Computed values

formula  symmetry  case  theory  remark  result
Ba5Sr4  I4/mmm  -  GGA-PBEsol  -  volume 55 Å³/atom
SnGe3Si2N8  R-3m  Sb incorporated on the Si sublattice, 1 in every 4 substituted  optB88-vdW  doubtful: it includes the strain energy of another functional's geometry  substitution energy 4.5 eV
In2Al2N3P (11-20) surface  P3m1  d_slab = 5.1 Å  r²SCAN+SOC  -  ionization energy 5.2 eV
Ta2NiGe (010) surface  P2_1/m  d_slab = 5.4 Å  r²SCAN  -  ionization energy 4.3 eV
Se3S  P1  -  LDA  doubtful: it includes the strain energy of another functional's geometry  energy of mixing from Se and S in the C2221 structure 22.68 meV/atom
Cu6SnO8  Fm-3m  neutral interstitial Sn, supercell size: 30 atoms  BEEF-vdW  -  density of states within about 0.4 eV of the Fermi level 0.485 states/eV per atom
AgBGeO4  I-4  neutral Ge vacancy, 28 atoms per supercell, pure elements as reference  HSE06  doubtful: it includes the strain energy of another functional's geometry  defect formation energy 9.6 eV
MgScRhPt (110) surface  F-43m  d_slab = 6.7 Å  GGA-PBEsol  -  computed band gap 0.0 eV
SrZnGa  Imm2  neutral Ga vacancy, 24 atoms per supercell, pure elements as reference  HSE06  doubtful: it includes the strain energy of another functional's geometry  defect formation energy 1.6 eV
Rb2NaAlH6  Fm-3m  neutral interstitial H, supercell size: 40 atoms  GGA-PBEsol  -  net spin moment of the cell 0.926 μB; largest spin moment on one atom 0.045 μB
In2CoNiSb2  R3m  (11-20) surface, 8.7 Å film  MGGAC  -  work function 4.7 eV
α-TeO2  P41212  (101) surface, 12.2 Å film  r²SCAN  -  ionization energy 6.3 eV
CdTiTeO6  P312  -  MACE-MPA-0+D3(BJ) (machine-learned potential)  -  volume 12 Å³/atom
V4CuTe8  F-43m  -  PET-OMat-S (machine-learned potential)  -  lowest optical phonon at the zone centre (negative if imaginary) 67.50 cm⁻¹
Sb5Se5S2  C2/m  -  PET-OMat-S (machine-learned potential)  without LO-TO splitting  top optical phonon 231 cm-1
MgCuAs  P63mc  -  mTASK  -  computed smallest direct gap 0.922 eV